DFT results

Task: estimate the PBEsol ΔSCF on r2SCAN+rVV10 geometries result for a C atom (bonded to H and 2 O) of intact adsorbed HCOOH on fluorinated anatase TiO₂(101) bearing F at 5.2 terminal and 5.2 bridging sites per nm² (coverage 0.86 × 10¹⁴ cm⁻²) (remark: not checked against measurements; less sure, as electrons probably drifted into a level that the hole pulls down).
Answer: C 1s XPS chemical shift with respect to C bound to H and 2 O in gas-phase HCOOH 0.14 eV

Task: estimate the HSE06 ΔSCF result for an added C atom (bonded to 4 C at 1.65 to 1.71 Å; 3.7 Å into the 4H-SiC from the interface) at C on Si's site (charge 0; 3.7 Å into the 4H-SiC from the interface) in a stack of SiO₂/4H-SiC(112̄0) system with nitrogen incorporation (remark: atoms' shifts narrowly missed their lab check; one small model of the interface).
Answer: C 1s XPS peak shift toward higher binding energy relative to the mean line inside defect-free 4H-SiC 3.59 eV

Task: estimate the PBEsol ΔSCF on r2SCAN+rVV10 geometries result for a C atom (in C6H18N3Zr; bonded to 3 H and N; one of 6 alike) of the adsorbed product of the step Si-H* + Zr(NMe2)4 → Si-Zr(NMe2)3* + HNMe2 on Si₀.₅Ge₀.₅(100)-(2×1) with the dangling bond of every dimer atom saturated by one H (coverage 0.82 × 10¹⁴ cm⁻²) (remark: not checked against measurements; one random arrangement of the alloy; the product may have lower forms).
Answer: C 1s CLS relative to gas-phase Zr(NMe2)4 reference (C bonded to 3 H and N, mean over 8 atoms) -0.02 eV

Q: What does HSE06 ΔSCF on r2SCAN+rVV10 geometries give for a C atom (bonded to 3 H and F) of intact adsorbed CH3F on hydroxylated monoclinic HfO₂(1̄11) surface (2.3 terminal OH/nm², 2.3 bridging OH/nm²) (coverage 0.76 × 10¹⁴ cm⁻²) (remark: not checked against measurements; less sure, as electrons probably drifted into a level that the hole pulls down)?
A: The C 1s core-level shift (CLS) referenced to C coordinated by 3 H and F in gas-phase CH₃F is -1.00 eV.

Task: estimate the PBEsol ΔSCF on r2SCAN+rVV10 geometries result for a C atom (bonded to 2 H, and to O and Si of the surface) of intact adsorbed CH2 on (0001) face of low quartz (α-SiO₂), terminated by geminal silanols at 9.7 per nm² (coverage 0.70 × 10¹⁴ cm⁻²) (remark: not checked against measurements; at best metastable, as a reacted form is lower).
Answer: shift in C 1s core ionisation energy relative to carbon attached to 4 H in CH₄ gas 0.72 eV

Q: What does r2SCAN ΔSCF on r2SCAN+rVV10 geometries give for a C atom (in C8H23N2Si; bonded to 2 H, N and C; one of 4 alike) of reacted SiH2(NEt2)2 (turned into C8H23N2Si (with H from the slab, on Ga and O)) on OH-terminated amorphous InGaZnO₄ (6.9 OH nm⁻²) (coverage 0.43 × 10¹⁴ cm⁻²) (remark: not checked against measurements; one small patch, and a learned potential made the glass; the surface is metastable, as it has a lower form; other products may be lower)?
A: The C 1s CLS relative to the free SiH2(NEt2)2 molecule, C bound to 2 H, N and C is -0.40 eV, the initial-state part of the C 1s shift (relative to C bonded to 2 H, N and C in gaseous SiH2(NEt2)2) is 0.53 eV and the final-state (screening) part of the C 1s shift (relative to C bonded to 2 H, N and C in gaseous SiH2(NEt2)2) is -0.93 eV.

Task: estimate the HSE06 ΔSCF on r2SCAN+rVV10 geometries result for a C atom (bonded to 3 H and N; one of 4 alike) of intact adsorbed SiMe2(NMe2)2 on bare bixbyite In2O3(111) (coverage 0.56 per nm²) (remark: not checked against measurements).
Answer: C 1s core-level shift with respect to C bound to 3 H and N in gaseous bis(dimethylamino)dimethylsilane 0.53 eV

Task: estimate the r2SCAN ΔSCF on r2SCAN+rVV10 geometries result for a C atom (in C2H5; bonded to 3 H and C, and to Zr of the surface) of the adsorbed product of the step ZnEt* → Zn* + Et* (earlier: ZnEt2 dissociates at its bond to Et) on bare (1̄11) surface of monoclinic ZrO₂ (coverage 0.75 × 10¹⁴ cm⁻²) (remark: not checked against measurements; the product may have lower forms).
Answer: C 1s binding energy shift vs. C bonded to 3 H and C in gas-phase DEZ -0.85 eV, initial-state part of the C 1s shift (relative to C bonded to 3 H and C in gaseous ZnEt2) 0.63 eV and core-hole screening (final-state) term of the C 1s binding energy shift w.r.t. C with 3 H and one C neighbors in gas-phase DEZ -1.48 eV

Q: What does RPBE ΔSCF on r2SCAN+rVV10 geometries give for a C atom (bonded to H and 2 C, and to Ti of the surface; one of 4 alike) of intact adsorbed HfCp(NMe2)3 on clean (001)-oriented C54 TiSi₂ surface (coverage 0.64 × 10¹⁴ cm⁻²) (remark: not checked against measurements; the thin slab distorts; the surface is metastable, as it has a lower form; partly dissociated, with a bond stretched by over 18%; at best metastable, as a reacted form is lower)?
A: The core-level C 1s binding-energy shift (relative to C bonded to H, 2 C and Hf in gaseous HfCp(NMe2)3, after adding the adsorbate-free surface's work function) is -1.66 eV.

Q: What does r2SCAN ΔSCF on r2SCAN+rVV10 geometries give for a C atom (bonded to 3 H and N; one of 6 alike) of intact adsorbed Ga(NMe2)3 on hydroxylated (0001) surface of α-Al₂O₃ with a bridging OH density of 15.3 nm⁻² (coverage 0.73 × 10¹⁴ cm⁻²) (remark: not checked against measurements)?
A: The core-level C 1s binding-energy shift (relative to C bonded to 3 H and N in gaseous Ga(NMe2)3) is -1.26 eV, the initial-state part of the C 1s shift (relative to C bonded to 3 H and N in gaseous Ga(NMe2)3) is -0.42 eV and the final-state (screening) part of the C 1s shift (relative to C bonded to 3 H and N in gaseous Ga(NMe2)3) is -0.84 eV.

Task: estimate the HSE06 ΔSCF on r2SCAN+rVV10 geometries result for a C atom (bonded to 3 H and N; one of 8 alike) of intact adsorbed Sn(NMe2)4 on bare Ge(100) slab with p(2×2) dimer buckling (coverage 0.78 × 10¹⁴ cm⁻²) (remark: not checked against measurements; at best metastable, as a reacted form is lower; less sure, as electrons probably drifted into a level that the hole pulls down).
Answer: C 1s BE shift vs. C bonded to 3 H and N in Sn(NMe2)4(g) 0.14 eV

Task: estimate the PBEsol ΔSCF on r2SCAN+rVV10 geometries result for a C atom (in CH3In; bonded to 3 H and In) of reacted InMe3 (split into CH3In (on Co and Si), CH3 (on Co and Si) and CH3 (on Si)) on bare CoSi2(111), ending in a Si-Co-Si trilayer (coverage 0.91 per nm²) (remark: not checked against measurements; other products may be lower).
Answer: C 1s CLS (ref.: C bonded to 3 H and In in InMe3 gas, WF of adsorbate-free surface added) -0.55 eV

Task: estimate the r2SCAN ΔSCF on r2SCAN+rVV10 geometries result for a C atom (in C6H14N; bonded to H, N and 2 C; one of 2 alike) of the adsorbed product of the step SiH3* → SiH2* + H* (earlier: SiH3(NiPr2) dissociates at its bond to NiPr2) on bare (100) face of TiN (coverage 0.86 × 10¹⁴ cm⁻²) (remark: not checked against measurements; the product may have lower forms; the hole is probably overscreened in this small cell).
Answer: core-level C 1s binding-energy shift (relative to C bonded to H, N and 2 C in gaseous SiH3(NiPr2), after adding the adsorbate-free surface's work function) -2.36 eV and final-state (screening) part of the C 1s shift (relative to C bonded to H, N and 2 C in gaseous SiH3(NiPr2), after adding the adsorbate-free surface's work function) -1.79 eV

Task: estimate the PBEsol ΔSCF on r2SCAN+rVV10 geometries result for a C atom (bonded to O and 2 C; one of 2 alike) of intact adsorbed acetylacetone (enol) on clean (111) surface of copper (coverage 1.14 × 10¹⁴ cm⁻²) (remark: not checked against measurements).
Answer: core-level C 1s binding-energy shift (relative to C bonded to O and 2 C in gaseous Hacac, C-O 1.25 Å, C-C 1.43 to 1.50 Å, after adding the adsorbate-free surface's work function) -2.09 eV

Q: What does PBEsol ΔSCF on r2SCAN+rVV10 geometries give for a C atom (in C7H9; bonded to H and 2 C, and to Ru of the surface; C-C 1.43 to 1.45 Å, C-surface Ru 2.23 Å; one of 3 alike) of the adsorbed product of the step Ru(EtCp)2 → Ru(EtCp)* + EtCp* on O-precovered Ru(0001) (0.25 ML, hcp sites, 2×2) (coverage 0.99 × 10¹⁴ cm⁻²) (remark: not checked against measurements; the product may have lower forms)?
A: The core-level C 1s binding-energy shift (relative to C bonded to H, 2 C and Ru in gaseous Ru(EtCp)2, the lower in binding energy of 2 such, after adding the adsorbate-free surface's work function) is -0.40 eV.

Q: What does PBEsol ΔSCF on r2SCAN geometries give for the Cl–Mg complex (Cl_C–Mg_Si) in 4H-silicon carbide (4H polytype, charge +1, on the C site with 4 Si at 1.89 Å and the Si site with 4 C at 1.89 to 1.90 Å, atom: C with 3 Si at 1.81 to 1.83 Å and 1 Mg at 2.01 Å, 2.0 Å from the defect) (remark: such values missed their lab check)?
A: The C 1s core-level shift relative to the same site in the perfect crystal is -0.84 eV and the ΔE_B(C 1s) relative to the perfect-crystal C site average is -0.81 eV.

Q: What does HSE06 ΔSCF on r2SCAN+rVV10 geometries give for a C atom (bonded to 3 H and Al; C-Al 2.00 Å; one of 2 alike) of intact adsorbed AlMe3 on AlN(101̄0) with 1 ML of NH₂ on Al and 1 ML of H on N (1 ML = one per top-layer atom of that element) (coverage 1.08 × 10¹⁴ cm⁻²) (remark: not checked against measurements)?
A: The C 1s binding energy shift relative to C bonded to 3 H and Al in gas-phase trimethylaluminum is -2.25 eV.

Q: What does PBEsol ΔSCF on r2SCAN+rVV10 geometries give for a C atom (bonded to 2 H and 2 C; one of 2 alike) of intact adsorbed Ru(EtCp)2 on clean (111) surface of rhodium (coverage 1.01 × 10¹⁴ cm⁻²) (remark: not checked against measurements; partly dissociated, with a bond stretched by over 18%)?
A: The core-level C 1s binding-energy shift (relative to C bonded to 2 H and 2 C in gaseous Ru(EtCp)2, after adding the adsorbate-free surface's work function) is -0.43 eV.

Task: estimate the PBEsol ΔSCF on r2SCAN+rVV10 geometries result for a C atom (in C5HF6O2; bonded to 3 F and C; one of 2 alike) of reacted hexafluoroacetylacetone (enol) (split into C5HF6O2 (on N and Si) and H (on N)) on adsorbate-free β-Si₃N₄(0001) (coverage 0.67 × 10¹⁴ cm⁻²) (remark: not checked against measurements; the surface is metastable, as it has a lower form; other products may be lower).
Answer: core-level C 1s binding-energy shift relative to C bonded to 3 F and C in gaseous Hhfac, a mean over 2 such atoms -1.71 eV

Q: What does PBEsol ΔSCF on r2SCAN+rVV10 geometries give for a C atom (in CH3Zn; bonded to 3 H and Zn) of reacted ZnMe2 (split into CH3Zn (on Co) and CH3 (on Co)) on clean (0001) surface of cobalt (coverage 1.19 × 10¹⁴ cm⁻²) (remark: not checked against measurements; other products may be lower; the hole is probably overscreened in this small cell; a charge-transfer final state, so the main line may lie higher)?
A: The ΔBE(C 1s) + Φ(adsorbate-free surface), relative to C coordinated to 3 H and one Zn in gaseous ZnMe2 is -1.45 eV.

Task: estimate the HSE06 ΔSCF on r2SCAN+rVV10 geometries result for a C atom (in C9H21O3Ti; bonded to 3 H and C; one of 6 alike) of the adsorbed product of the step O-H* + Ti(OiPr)4 → O-Ti(OiPr)3* + iPrOH on hydroxyl-terminated wurtzite ZnO(0001) with bridging OH at a surface density of 5.6 nm⁻² (coverage 0.92 × 10¹⁴ cm⁻²) (remark: not checked against measurements; the slab has an unscreened polarization field; the product may have lower forms).
Answer: core-level C 1s binding-energy shift (relative to C bonded to 3 H and C in gaseous Ti(OiPr)4) -2.36 eV

Q: What does PBEsol ΔSCF on r2SCAN+rVV10 geometries give for a C atom (bonded to H and 2 C, and to 3 W of the surface) of intact adsorbed Mo(C6H6)2 on clean (110) surface of tungsten (coverage 0.88 × 10¹⁴ cm⁻²) (remark: not checked against measurements; partly dissociated, with a bond stretched by over 18%)?
A: The core-level C 1s binding-energy shift (relative to C bonded to H, 2 C and Mo in gaseous Mo(C6H6)2, after adding the adsorbate-free surface's work function) is -0.12 eV.

Q: What does HSE06 ΔSCF give for a C atom (bonded to 4 Si at 1.86 to 1.91 Å; 2.2 Å from the defect's centre; 3.9 Å into the 4H-SiC from the interface at the Si face (0001) of 4H-SiC) at interstitial H (charge -1; 5.2 Å into the 4H-SiC from the interface at the Si face (0001) of 4H-SiC) in a stack of Al2O3 on 4H-SiC(0001) (remark: atoms' shifts narrowly missed their lab check; one small model of the interface)?
A: The C 1s binding energy shift with respect to the same atom without the defect is -0.65 eV.

Q: What does r2SCAN ΔSCF on r2SCAN+rVV10 geometries give for a C atom (in C5H5; bonded to H and 2 C, and to Si of the surface) of the adsorbed product of the step Si-H* + CoCp2 → Si-C5H5* + CoH(C5H5) on hydrogen-passivated Si(100)-2×1 surface with a single H on every dimer atom (coverage 0.85 × 10¹⁴ cm⁻²) (remark: not checked against measurements; the product may have lower forms)?
A: The shift in C 1s core ionisation energy relative to carbon attached to 4 H in CH₄ gas is -1.78 eV, the initial-state contribution to the carbon 1s chemical shift from carbon with 4 bonded hydrogen neighbours in CH₄ vapour is 1.28 eV and the electronic relaxation part of the carbon 1s XPS shift, referenced to C attached to 4 H in CH₄ vapour is -3.06 eV.